When N on the O site in cassiterite (SnO2) (charge +1, spin 1, about Cs symmetry, nucleus: Sn with 5 O at 1.99 to 2.06 Å and 1 N at 2.43 Å, 2.43 Å from the atom with the most spin) is calculated with PBEsol on HSE06 geometries (remark: this charge is never the stable one; the isotropic part lacks core polarization), the isotropic ¹¹⁹Sn hyperfine coupling constant A_iso is 188 MHz and the A_dip(¹¹⁹Sn) (A∥ = A_iso + 2A_dip) is -5.42 MHz.